Computed values

Co4GeMn2W (I41/amd) / r²SCAN / heat of formation -0.17 eV per atom
epsilon-FeHO2 (Pmn21) / r2SCAN+rVV10 / heat of formation -1.48 eV per atom; vs observed: FeHO2 (α, Pnma): formation enthalpy -559.8 kJ/mol (298 K)
BeCaGe (P4/nmm) / GGA-PBE / heat of formation -0.38 eV per atom
KLi2Be3P3 (P-31m) / r2SCAN+rVV10 / heat of formation -0.59 eV per atom